First-principles data

Crystal	Space group	Method	Result
NpLiNaS3	P2_1/m, monoclinic	r²SCAN	hole mass along the b-axis 4.3 m_0; m*_h (7° off [101]) 17 m_0
PuPaNa2Te4	P2/m, monoclinic	r2SCAN+rVV10	DOS at E_F 0.66 per eV per atom